Relaxed structures from a DFT study of interstitial H near the interface of ZrO2/SiO2 on Si(001)

They can include metastable forms and reference structures, such as a clean host or a free molecule. Learned potentials proposed many of the starting structures, and made any amorphous part.

A periodic cell (H5O130Si122Zr33, charge +1), relaxed in r2SCAN:
290
Lattice="10.8885 0 0 0 10.8885 0 1.0815 -0.3679 38.1182" pbc="T T T"
O 2.85 2.732 0.135
O 8.321 8.104 0.199
Si 4.027 3.86 0.305
Si 9.447 9.277 0.302
Si 1.596 1.731 0.441
Si 2 7.06 0.442
Si 4.103 9.385 0.44
Si 7.207 6.963 0.523
Si 7.512 1.805 0.587
Si 9.185 3.582 0.621
Si 2.831 0.054 1.637
Si 0.235 8.163 1.582
Si 8.474 0.027 1.744
Si 5.673 2.786 1.667
Si 8.317 5.385 1.824
Si 3.033 5.462 1.756
Si 5.636 8.193 1.761
Si 0.105 2.768 1.871
Si 4.274 1.383 2.998
Si 9.785 6.799 3.03
Si 1.534 9.541 3.03
Si 1.561 4.158 3.099
Si 7.03 9.573 3.073
Si 9.787 1.3 3.216
Si 6.929 4.104 3.18
Si 4.351 6.807 3.157
Si 5.63 0.032 4.409
Si 2.932 2.742 4.402
Si 2.917 8.194 4.413
Si 8.404 8.172 4.398
Si 0.259 -0.042 4.522
Si 8.352 2.71 4.465
Si 0.218 5.495 4.469
Si 5.653 5.47 4.561
Si 1.611 1.379 5.818
Si 6.985 1.367 5.808
Si 4.256 4.085 5.828
Si 9.736 4.096 5.802
Si 7.062 6.841 5.834
Si 1.573 6.85 5.811
Si 4.288 9.548 5.792
Si 9.738 9.504 5.822
Si 8.366 0.002 7.142
Si 2.955 0.023 7.189
Si 0.218 2.736 7.161
Si 5.642 2.735 7.165
Si 2.916 5.477 7.163
Si 8.398 5.456 7.193
Si 0.21 8.165 7.191
Si 5.666 8.197 7.166
Si 9.721 1.367 8.505
Si 1.567 4.122 8.522
Si 7.004 4.088 8.527
Si 4.299 6.815 8.522
Si 1.574 9.534 8.529
Si 7.033 9.552 8.534
Si 4.32 1.385 8.553
Si 9.75 6.814 8.567
Si 5.7 0.031 9.9
Si 11.062 -0.014 9.86
Si 8.353 2.714 9.882
Si 2.961 2.791 9.867
Si 5.654 5.452 9.892
Si 11.105 5.451 9.916
Si 2.956 8.186 9.887
Si 8.374 8.184 9.909
Si 1.568 1.387 11.106
Si 9.69 4.091 11.227
Si 4.359 9.542 11.229
Si 7.034 1.366 11.319
Si 4.324 4.111 11.305
Si 1.591 6.828 11.252
Si 6.995 6.822 11.255
Si 9.712 9.545 11.3
Si 2.974 0.093 12.435
Si 11.068 2.664 12.466
Si 2.972 5.521 12.639
Si 8.347 5.468 12.609
Si 11.117 8.183 12.613
Si 8.337 -0.029 12.731
Si 5.686 2.736 12.692
Si 5.687 8.189 12.664
Si 1.537 4.048 13.747
Si 1.677 9.616 13.783
Si 4.288 1.318 13.965
Si 9.794 1.335 13.965
Si 9.74 6.824 13.968
Si 7.023 4.128 14.066
Si 4.263 6.924 14.082
Si 7.007 9.492 14.189
Si 2.633 2.523 15.099
Si 10.947 5.193 15.107
Si 0.569 0.197 15.2
Si 8.742 2.981 15.228
Si 5.862 5.775 15.346
Si 3.288 8.778 15.254
Si 5.1 10.407 15.278
Si 8.245 7.858 15.491
O 1.578 1.401 15.66
O 9.856 4.096 15.731
O 7.068 6.775 15.813
H 0.849 5.823 16.189
O 3.074 3.341 16.439
O 8.193 2.209 16.566
O 11.205 10.258 16.602
H 5.373 -0.049 16.68
O 2.498 8.652 16.724
O 5.125 5.414 16.759
O 8.915 8.123 16.984
Si 1.293 9.368 17.562
Si 2.601 3.401 17.98
O 6.482 3.56 17.96
O 10.033 5.939 18.026
Si 7.876 2.744 18.055
O 1.077 3.997 18.105
Si 5.317 4.662 18.161
Si 9.793 7.532 18.218
O 11.233 8.263 18.27
O 2.677 1.919 18.605
O 9.233 3.505 18.562
O 3.831 4.225 18.679
Si 10.515 4.523 18.662
O 1.976 10.269 18.727
O 7.495 1.534 19.035
O 5.943 5.593 19.338
Si 2.069 0.772 19.541
O 9.015 7.771 19.66
O 0.569 1.282 19.934
O 6.663 10.131 20.049
O 10.758 4.777 20.243
Si 7.546 0.594 20.325
O 9.13 0.275 20.557
Si 6.376 5.216 20.85
O 2.943 0.591 20.894
Si 10.416 1.05 21.119
O 7.835 4.598 21.155
Si 9.214 8.035 21.247
Zr 5.974 8.831 21.343
O 5.29 4.167 21.489
O 6.345 6.685 21.561
O 10.379 9.014 21.613
O 7.065 1.262 21.713
O 3.256 5.771 21.731
Zr 9.753 4.497 21.848
O 10.05 2.433 21.957
O 4.121 8.258 21.97
O 9.372 6.637 22.121
O 7.861 8.599 22.068
O 2.847 3.153 22.206
Si 3.891 4.37 22.238
O 1.528 7.681 22.24
O 11.118 0.327 22.403
Si 3.004 7.19 22.447
O 5.342 10.33 22.637
Zr 3.158 1.046 22.802
O 11.323 4.819 23.23
Zr 0.68 9.246 23.184
Zr 7.608 6.652 23.354
O 2.578 9.975 23.381
Zr 6.577 0.877 23.604
O 4.886 1.977 23.693
O 1.647 1.833 23.883
O 3.864 4.596 23.901
O 6.485 5.028 23.884
Zr 10.452 1.566 24.037
O 8.874 4.88 23.998
O 8.422 2.003 24.094
O 3.333 7.206 24.121
O 5.895 7.635 24.099
Zr 4.434 9.215 24.204
Zr 1.874 3.847 24.261
Zr 10.421 6.023 24.832
O 11.456 7.846 24.77
O 10.633 10.628 24.829
O 8.726 7.454 24.865
Zr 5.059 5.949 25.026
O 6.249 10.144 24.957
Zr 7.534 3.63 25.11
O 3.73 0.328 25.212
O 10.993 3.11 25.368
O 1.384 5.491 25.59
O 6.585 1.675 25.655
Zr 4.547 2.207 25.864
O 5.61 4.03 26.005
O 2.724 3.083 26.087
Zr 2.129 7.349 26.086
O 3.726 8.755 26.134
O 6.7 6.269 26.422
O 3.776 6.016 26.587
O 8.608 9.751 26.633
O 9.768 5.985 26.713
Zr 6.8 -0.25 26.849
Zr 8.295 7.575 26.878
Zr 10.521 10.426 26.902
O 1.482 0.799 27.014
O 8 3.732 27.032
O 1.279 9.126 27.006
Zr 3.039 10.459 27.039
O 9.938 1.471 27.154
Zr 0.922 2.745 27.263
O 4.736 0.846 27.492
O 6.477 8.807 27.688
Zr 6.498 4.879 27.971
O 1.917 6.865 28.176
O 9.973 7.915 28.172
O 7.28 1.09 28.331
O 10.373 3.912 28.352
O 4.884 3.583 28.48
Zr 3.349 5.453 28.461
Zr 8.878 2.467 28.551
O 2.151 3.836 28.605
O 7.991 6.17 28.673
Zr 9.93 5.859 28.915
O 5.181 6.333 28.973
O 2.797 9.642 29.024
O 10.596 10.32 29.022
Zr 0.83 8.501 29.141
Zr 5.603 1.835 29.343
O 0.879 1.832 29.543
Zr 5.764 8.287 29.532
O 7.259 3.434 29.555
O 5.414 10.449 29.843
O 3.711 1.451 30.032
O 11.09 6.911 30.287
Zr 2.322 2.859 30.404
O 9.237 1.87 30.463
O 3.272 5.153 30.595
O 7.354 8.151 30.569
Zr 3.601 10.307 30.698
Zr 10.842 0.445 30.776
H 4.205 5.234 30.848
O 9.479 4.694 30.923
O 4.413 8.421 31.082
O 0.92 9.361 31.061
O 5.766 2.544 31.412
Zr 7.876 3.235 31.579
O 1.048 3.865 31.712
O 1.903 0.894 31.807
Si 10.524 4.559 32.134
Si 7.657 8.381 32.141
O 3.418 3.343 32.32
O 7.028 4.939 32.26
O 9.131 7.849 32.404
Zr 11.127 7.901 32.37
O 9.806 0.031 32.459
O 2.384 7.178 32.471
O 7.38 9.927 32.501
Si 4.786 2.582 32.719
O 7.746 1.676 32.785
Zr 2.452 5.175 32.782
O 11.153 5.84 32.885
O 3.144 9.818 32.876
O 6.463 7.566 32.978
Si 8.335 0.214 33.113
O 4.242 1.079 33.052
Si 2.715 0.467 33.181
O 9.79 3.558 33.221
O 4.696 5.904 33.172
Zr 4.054 7.956 33.19
Si 6.35 5.914 33.322
O 5.416 3.295 34.04
O 11.165 8.737 34.157
O 1.912 0.753 34.513
O 8.203 0.05 34.732
O 2.375 5.195 34.698
O 7.173 5.806 34.717
Si 9.978 3.419 34.898
O 3.386 7.596 35.033
O 11.503 2.865 35.239
O 8.772 2.49 35.393
O 9.629 4.897 35.439
O 9.231 7.456 35.433
O 3.467 2.528 35.504
Si 1.943 1.933 35.645
Si 5.094 2.79 35.583
Si 10.709 8.155 35.594
O 6.182 1.567 35.722
Si 8.479 6.038 35.68
Si 2.401 6.472 35.714
Si 7.793 1.236 35.757
O 11.786 7.003 35.956
O 5.418 3.814 36.806
O 10.768 9.246 36.813
O 1.856 1.253 37.106
O 8.17 0.791 37.246
O 2.834 5.891 37.153
O 7.875 5.964 37.179
H 5.826 9.583 37.338
H 10.736 3.63 37.399
O 4.098 7.882 38.077

A periodic cell (H5O130Si122Zr33, charge +1), relaxed in r2SCAN:
290
Lattice="10.8885 0 0 0 10.8885 0 1.0815 -0.3679 38.1182" pbc="T T T"
O 2.854 2.731 0.129
O 8.318 8.11 0.203
Si 4.023 3.866 0.294
Si 9.446 9.279 0.315
Si 1.597 1.734 0.439
Si 1.98 7.043 0.436
Si 4.085 9.373 0.434
Si 7.204 6.967 0.52
Si 7.498 1.819 0.585
Si 9.179 3.586 0.621
Si 2.825 0.05 1.633
Si 0.228 8.157 1.588
Si 8.46 0.033 1.737
Si 5.664 2.795 1.67
Si 8.309 5.387 1.825
Si 3.023 5.457 1.753
Si 5.626 8.192 1.756
Si 0.1 2.768 1.867
Si 4.266 1.384 2.994
Si 9.775 6.798 3.034
Si 1.527 9.54 3.03
Si 1.552 4.155 3.099
Si 7.019 9.575 3.068
Si 9.775 1.302 3.211
Si 6.92 4.11 3.183
Si 4.34 6.806 3.152
Si 5.621 0.032 4.407
Si 2.923 2.738 4.402
Si 2.909 8.193 4.412
Si 8.393 8.173 4.397
Si 0.247 -0.043 4.517
Si 8.343 2.712 4.463
Si 0.21 5.492 4.47
Si 5.641 5.472 4.561
Si 1.6 1.376 5.816
Si 6.977 1.366 5.806
Si 4.246 4.083 5.827
Si 9.727 4.095 5.803
Si 1.566 6.849 5.81
Si 7.051 6.842 5.834
Si 4.279 9.547 5.791
Si 9.729 9.503 5.821
Si 8.357 0.001 7.141
Si 2.945 0.021 7.188
Si 0.209 2.733 7.161
Si 5.633 2.733 7.164
Si 2.907 5.475 7.162
Si 8.388 5.455 7.192
Si 5.656 8.197 7.167
Si 11.089 8.164 7.189
Si 9.713 1.364 8.506
Si 1.559 4.119 8.521
Si 6.995 4.086 8.526
Si 4.291 6.812 8.522
Si 1.565 9.531 8.529
Si 7.024 9.551 8.534
Si 4.311 1.382 8.552
Si 9.742 6.812 8.566
Si 5.691 0.028 9.9
Si 11.053 -0.018 9.861
Si 8.344 2.711 9.882
Si 2.953 2.788 9.866
Si 5.646 5.449 9.893
Si 11.096 5.447 9.916
Si 2.947 8.182 9.888
Si 8.365 8.181 9.909
Si 1.56 1.383 11.105
Si 9.682 4.088 11.227
Si 4.352 9.537 11.23
Si 7.025 1.362 11.319
Si 4.315 4.107 11.305
Si 1.583 6.823 11.253
Si 6.988 6.819 11.256
Si 9.703 9.54 11.301
Si 2.966 0.089 12.434
Si 11.059 2.659 12.466
Si 2.964 5.516 12.639
Si 8.341 5.466 12.61
Si 11.108 8.178 12.614
Si 8.328 -0.034 12.732
Si 5.677 2.731 12.692
Si 5.68 8.182 12.667
Si 1.528 4.042 13.747
Si 1.67 9.61 13.781
Si 4.28 1.312 13.966
Si 9.786 1.329 13.965
Si 9.733 6.819 13.972
Si 7.017 4.122 14.064
Si 4.256 6.913 14.085
Si 7 9.486 14.193
Si 2.624 2.516 15.098
Si 10.94 5.186 15.11
Si 0.561 0.189 15.199
Si 8.734 2.975 15.227
Si 5.857 5.763 15.35
Si 3.281 8.768 15.251
Si 5.091 10.401 15.279
Si 8.238 7.851 15.498
O 1.57 1.393 15.66
O 9.848 4.089 15.732
O 7.059 6.768 15.816
H 0.843 5.814 16.193
O 3.065 3.336 16.437
O 8.179 2.203 16.562
O 11.198 10.246 16.6
H 5.361 -0.056 16.682
O 2.487 8.636 16.719
O 5.13 5.392 16.765
O 8.904 8.109 16.994
Si 1.285 9.354 17.558
Si 2.593 3.387 17.979
O 6.472 3.532 17.985
O 10.028 5.925 18.031
Si 7.872 2.723 18.057
O 1.07 3.983 18.107
Si 5.311 4.641 18.169
Si 9.786 7.517 18.226
O 11.226 8.251 18.271
O 2.672 1.902 18.595
O 9.228 3.489 18.56
O 3.821 4.21 18.681
Si 10.508 4.507 18.666
O 1.973 10.252 18.721
O 7.514 1.501 19.03
O 5.929 5.573 19.351
Si 2.068 0.756 19.532
O 9.016 7.751 19.673
O 0.569 1.265 19.93
O 6.673 10.102 20.044
O 10.746 4.755 20.248
Si 7.558 0.563 20.322
O 9.14 0.241 20.566
O 2.947 0.572 20.883
Si 6.364 5.182 20.858
Si 10.426 1.023 21.122
O 7.823 4.559 21.152
Si 9.206 8.004 21.263
Zr 5.973 8.798 21.332
O 5.285 4.129 21.501
O 6.336 6.646 21.579
O 10.364 8.985 21.645
O 7.072 1.238 21.706
Zr 9.737 4.465 21.849
O 3.258 5.734 21.761
O 10.049 2.401 21.961
O 4.126 8.223 21.99
O 9.357 6.602 22.13
O 7.848 8.565 22.074
O 2.834 3.127 22.213
Si 3.892 4.332 22.261
O 1.532 7.651 22.251
O 11.15 0.308 22.399
Si 3.006 7.157 22.467
O 5.369 10.282 22.634
Zr 3.136 1.018 22.795
O 11.307 4.78 23.229
Zr 0.686 9.22 23.194
Zr 7.586 6.614 23.37
O 2.587 9.946 23.378
Zr 6.584 0.85 23.594
O 4.878 1.934 23.668
O 1.653 1.811 23.908
O 3.867 4.54 23.931
O 6.464 4.988 23.915
Zr 10.455 1.546 24.04
O 8.86 4.858 24.002
O 8.427 1.98 24.103
O 3.335 7.166 24.138
O 5.888 7.596 24.134
Zr 4.441 9.18 24.205
Zr 1.86 3.832 24.271
Zr 10.417 6.011 24.816
O 8.726 7.446 24.849
O 11.453 7.831 24.777
O 10.636 10.608 24.826
O 6.238 10.13 24.967
Zr 7.53 3.608 25.13
Zr 5.043 5.916 25.073
O 3.721 0.308 25.209
O 10.996 3.082 25.385
O 6.574 1.664 25.64
O 1.379 5.47 25.57
Zr 4.53 2.19 25.819
O 2.719 3.079 26.125
O 5.599 4.001 26.065
Zr 2.123 7.321 26.111
O 3.724 8.739 26.134
O 6.716 6.244 26.421
O 3.767 6.015 26.641
O 8.601 9.764 26.609
O 9.764 5.96 26.692
Zr 6.8 -0.25 26.85
Zr 8.299 7.573 26.858
Zr 10.518 10.406 26.898
O 1.479 0.786 27.021
O 8.011 3.721 27.041
O 1.285 9.125 26.996
Zr 3.041 10.449 27.029
O 9.938 1.454 27.156
Zr 0.936 2.736 27.275
O 4.719 0.881 27.491
O 6.503 8.797 27.681
Zr 6.513 4.89 28.005
O 1.839 6.813 28.145
O 9.985 7.922 28.107
O 7.262 1.103 28.337
O 10.399 3.902 28.351
Zr 8.888 2.465 28.545
O 4.876 3.647 28.597
Zr 3.376 5.449 28.55
O 2.191 3.812 28.72
O 8.018 6.182 28.673
Zr 9.96 5.871 28.883
O 5.226 6.362 28.938
O 2.801 9.594 29.001
O 10.561 10.277 29.028
Zr 0.836 8.49 29.125
Zr 5.601 1.865 29.346
O 11.719 1.764 29.506
Zr 5.816 8.279 29.532
O 7.29 3.455 29.552
O 5.413 10.386 29.83
O 3.727 1.397 30.055
O 11.031 6.969 30.287
Zr 2.258 2.725 30.421
O 9.228 1.853 30.464
O 3.084 5.85 30.587
O 7.402 8.182 30.585
Zr 3.609 10.242 30.675
Zr 10.799 0.403 30.77
H 3.508 6.718 30.756
O 9.523 4.69 30.915
O 4.387 8.339 31.064
O 0.979 9.38 31.055
O 5.845 2.492 31.408
Zr 7.916 3.262 31.577
O 1.112 3.899 31.708
O 1.84 0.937 31.824
O 3.562 3.554 32.038
Si 10.578 4.588 32.122
Si 7.674 8.427 32.158
O 7.03 4.956 32.258
Zr 11.137 7.957 32.39
O 9.798 -0.006 32.462
O 9.142 7.902 32.45
O 7.359 9.974 32.506
Si 4.804 2.706 32.645
O 2.388 7.329 32.634
Zr 2.523 5.286 32.692
O 7.816 1.727 32.821
O 11.201 5.893 32.832
O 3.251 9.916 32.866
O 6.487 7.61 32.992
Si 8.338 0.238 33.127
O 4.156 1.276 33.054
Si 2.71 0.534 33.17
O 9.847 3.598 33.22
O 4.71 5.992 33.2
Si 6.364 5.951 33.314
Zr 4.097 8.032 33.305
O 5.371 3.403 34.006
O 11.162 8.805 34.172
O 1.909 0.765 34.516
O 2.423 5.251 34.629
O 8.207 0.071 34.743
O 7.194 5.833 34.706
Si 10.006 3.452 34.897
O 3.443 7.634 35.121
O 11.523 2.895 35.25
O 8.802 2.517 35.389
O 9.65 4.928 35.435
O 9.246 7.483 35.442
O 3.462 2.564 35.498
Si 5.084 2.846 35.544
O 6.188 1.634 35.643
Si 1.949 1.949 35.647
Si 10.723 8.184 35.597
Si 7.793 1.284 35.738
Si 8.494 6.063 35.676
Si 2.418 6.477 35.702
O 11.807 7.026 35.917
O 5.41 3.835 36.797
O 10.786 9.255 36.833
O 1.864 1.257 37.102
O 2.808 5.871 37.146
O 8.122 0.841 37.239
O 7.882 5.975 37.172
H 5.801 9.566 37.325
H 10.725 3.639 37.4
O 4.081 7.865 38.081

A periodic cell (H5O130Si122Zr33, charge +1), relaxed in r2SCAN:
290
Lattice="10.8885 0 0 0 10.8885 0 1.0815 -0.3679 38.1182" pbc="T T T"
O 2.864 2.722 0.142
O 8.323 8.106 0.201
Si 4.036 3.852 0.316
Si 9.458 9.27 0.308
Si 1.603 1.727 0.44
Si 4.084 9.348 0.433
Si 1.983 7.019 0.455
Si 7.208 6.965 0.525
Si 7.514 1.799 0.593
Si 9.189 3.573 0.626
Si 2.828 0.035 1.628
Si 0.234 8.146 1.593
Si 8.477 0.018 1.746
Si 5.677 2.776 1.678
Si 3.035 5.443 1.772
Si 8.315 5.378 1.821
Si 5.632 8.184 1.763
Si 0.109 2.757 1.873
Si 4.272 1.366 2.996
Si 9.78 6.786 3.036
Si 1.534 9.53 3.033
Si 1.56 4.142 3.109
Si 7.029 9.566 3.073
Si 9.788 1.291 3.219
Si 6.931 4.098 3.184
Si 4.35 6.798 3.163
Si 5.628 0.021 4.411
Si 2.931 2.723 4.406
Si 2.917 8.184 4.417
Si 8.399 8.161 4.401
Si 8.353 2.702 4.467
Si 0.216 5.483 4.474
Si 0.258 10.835 4.524
Si 5.652 5.46 4.566
Si 1.609 1.365 5.823
Si 6.984 1.358 5.808
Si 4.254 4.073 5.829
Si 9.734 4.086 5.808
Si 1.571 6.84 5.813
Si 7.059 6.831 5.84
Si 4.287 9.538 5.795
Si 9.735 9.493 5.824
Si 8.364 -0.007 7.143
Si 2.953 0.012 7.193
Si 0.217 2.724 7.165
Si 5.64 2.725 7.167
Si 8.396 5.445 7.197
Si 2.914 5.465 7.163
Si 0.207 8.155 7.193
Si 5.663 8.187 7.17
Si 9.718 1.357 8.508
Si 1.565 4.112 8.524
Si 7.001 4.078 8.53
Si 4.296 6.804 8.524
Si 1.571 9.523 8.532
Si 7.03 9.544 8.536
Si 4.318 1.375 8.555
Si 9.748 6.805 8.57
Si 5.697 0.022 9.902
Si 11.058 -0.024 9.863
Si 8.35 2.704 9.884
Si 2.958 2.781 9.869
Si 5.651 5.442 9.894
Si 11.102 5.441 9.918
Si 2.952 8.175 9.889
Si 8.371 8.175 9.911
Si 1.565 1.378 11.107
Si 9.687 4.082 11.229
Si 4.355 9.533 11.23
Si 7.03 1.357 11.322
Si 4.32 4.101 11.307
Si 1.587 6.818 11.254
Si 6.992 6.814 11.256
Si 9.708 9.536 11.303
Si 2.97 0.084 12.436
Si 11.064 2.655 12.468
Si 2.968 5.511 12.64
Si 8.344 5.461 12.61
Si 11.113 8.173 12.615
Si 8.333 -0.038 12.733
Si 5.682 2.727 12.694
Si 5.683 8.181 12.664
Si 1.532 4.039 13.747
Si 1.672 9.608 13.783
Si 4.284 1.308 13.967
Si 9.788 1.326 13.967
Si 9.736 6.816 13.97
Si 7.018 4.121 14.065
Si 4.257 6.916 14.081
Si 7.002 9.483 14.191
Si 2.629 2.514 15.1
Si 10.944 5.185 15.109
Si 0.564 0.188 15.201
Si 8.736 2.975 15.226
Si 5.855 5.768 15.345
Si 3.281 8.767 15.255
Si 5.094 10.397 15.281
Si 8.239 7.849 15.493
O 1.573 1.392 15.661
O 9.853 4.088 15.731
O 7.062 6.766 15.814
H 0.85 5.813 16.19
O 3.069 3.334 16.438
O 8.179 2.207 16.562
O 11.2 10.248 16.603
H 5.367 -0.06 16.683
O 2.488 8.637 16.723
O 5.112 5.412 16.756
O 8.907 8.115 16.986
Si 1.286 9.356 17.562
Si 2.595 3.391 17.98
O 6.482 3.573 17.963
O 10.026 5.93 18.02
Si 7.868 2.742 18.051
O 1.072 3.988 18.105
Si 5.307 4.664 18.16
Si 9.783 7.521 18.22
O 11.223 8.255 18.273
O 2.673 1.908 18.602
O 9.231 3.492 18.559
O 3.824 4.216 18.679
Si 10.509 4.515 18.66
O 1.974 10.256 18.724
O 7.475 1.531 19.024
O 5.92 5.603 19.339
Si 2.066 0.76 19.537
O 9.001 7.754 19.661
O 0.567 1.267 19.931
O 6.65 10.119 20.027
O 10.748 4.774 20.24
Si 7.54 0.577 20.302
O 9.125 0.253 20.517
Si 6.367 5.212 20.843
O 2.94 0.581 20.89
Si 10.4 1.031 21.102
O 7.824 4.584 21.131
Si 9.197 8.016 21.249
Zr 5.969 8.826 21.332
O 5.296 4.156 21.491
O 6.338 6.673 21.572
O 10.372 8.981 21.613
O 7.074 1.24 21.699
O 3.263 5.761 21.739
Zr 9.734 4.483 21.837
O 10.031 2.417 21.934
O 4.125 8.247 21.99
O 9.341 6.619 22.124
O 7.846 8.597 22.064
O 2.857 3.148 22.206
Si 3.904 4.364 22.249
O 1.531 7.669 22.238
O 11.075 0.299 22.393
Si 3.005 7.176 22.459
O 5.342 10.323 22.627
Zr 3.161 1.032 22.797
O 11.304 4.815 23.207
Zr 0.676 9.23 23.181
Zr 7.579 6.634 23.369
O 2.571 9.967 23.371
Zr 6.585 0.874 23.589
O 4.899 1.976 23.683
O 1.624 1.817 23.833
O 3.866 4.584 23.912
O 6.465 5.013 23.925
Zr 10.437 1.555 24.016
O 8.859 4.879 24.004
O 8.412 2.012 24.085
O 3.327 7.19 24.13
O 5.882 7.621 24.13
Zr 1.862 3.834 24.225
Zr 4.434 9.2 24.197
Zr 10.425 6.025 24.807
O 8.724 7.466 24.845
O 11.455 7.839 24.765
O 10.631 10.628 24.833
O 6.241 10.155 24.953
Zr 7.532 3.636 25.131
Zr 5.026 5.941 25.078
O 3.725 0.329 25.185
O 10.985 3.097 25.34
O 1.376 5.474 25.565
O 6.598 1.679 25.657
Zr 4.54 2.213 25.83
O 2.717 3.041 26.011
O 5.596 4.022 26.065
Zr 2.128 7.323 26.111
O 3.718 8.756 26.124
O 6.702 6.283 26.438
O 3.754 6.03 26.633
O 8.596 9.79 26.608
O 9.773 6.008 26.701
Zr 6.81 -0.185 26.828
Zr 8.304 7.6 26.845
Zr 10.513 10.433 26.898
O 1.467 0.805 27.009
O 1.276 9.142 26.984
Zr 3.033 10.472 26.999
O 8 3.756 27.051
O 9.921 1.48 27.163
Zr 0.928 2.754 27.233
O 4.732 0.867 27.493
O 6.489 8.845 27.67
Zr 6.502 4.923 28.01
O 9.97 7.979 28.118
O 1.856 6.867 28.183
O 10.397 3.939 28.345
O 7.256 1.114 28.374
O 2.241 3.774 28.477
Zr 8.892 2.499 28.56
O 4.896 3.651 28.603
Zr 3.335 5.48 28.612
O 8.013 6.214 28.678
Zr 9.953 5.898 28.886
O 5.196 6.391 28.978
O 2.792 9.649 28.974
O 10.609 10.357 29.047
Zr 0.826 8.542 29.115
Zr 5.604 1.911 29.369
Zr 5.82 8.32 29.474
O 0.903 1.885 29.565
O 7.296 3.483 29.57
O 3.711 1.475 30.034
O 5.341 10.332 29.977
O 11.031 7.009 30.282
Zr 2.349 2.985 30.375
O 9.257 1.886 30.469
O 2.883 5.22 30.547
O 7.362 8.197 30.583
Zr 3.476 10.365 30.665
Zr 10.879 0.507 30.777
O 9.553 4.685 30.92
H 3.594 7.498 30.89
O 4.232 8.224 30.971
O 1.052 9.394 31.051
O 5.846 2.514 31.429
Zr 7.925 3.279 31.594
O 1.98 0.882 31.824
O 1.064 3.72 31.855
Si 10.581 4.54 32.148
Si 7.686 8.438 32.148
O 3.538 3.428 32.223
O 7.044 4.986 32.244
Zr 11.155 7.936 32.35
O 9.159 7.903 32.414
O 9.864 0.053 32.47
O 7.423 9.988 32.497
O 2.441 7.262 32.556
Si 4.85 2.639 32.718
Zr 2.525 5.203 32.687
O 7.828 1.73 32.818
O 11.238 5.867 32.789
O 3.305 9.861 32.874
O 6.483 7.631 32.985
Si 8.392 0.256 33.123
O 4.284 1.173 33.127
Si 2.798 0.499 33.202
O 4.728 5.979 33.238
O 9.771 3.633 33.26
Si 6.383 5.965 33.312
Zr 4.064 7.979 33.407
O 5.447 3.365 34.049
O 11.209 8.727 34.164
O 1.959 0.753 34.522
O 2.395 5.216 34.648
O 8.244 0.078 34.74
O 7.208 5.842 34.703
Si 9.994 3.449 34.925
O 11.517 2.872 35.241
O 3.367 7.6 35.168
O 8.791 2.521 35.43
O 9.237 7.487 35.433
O 3.483 2.564 35.509
O 9.657 4.927 35.479
Si 1.964 1.949 35.642
Si 5.112 2.823 35.579
Si 10.726 8.156 35.598
O 6.198 1.594 35.702
Si 8.497 6.064 35.687
Si 2.361 6.405 35.74
Si 7.809 1.261 35.76
O 11.761 6.968 35.971
O 5.433 3.823 36.823
O 10.798 9.241 36.822
O 1.872 1.263 37.101
O 2.789 5.825 37.18
O 7.869 5.987 37.176
O 8.158 0.797 37.252
H 5.797 9.535 37.32
H 10.744 3.617 37.405
O 4.086 7.832 38.08
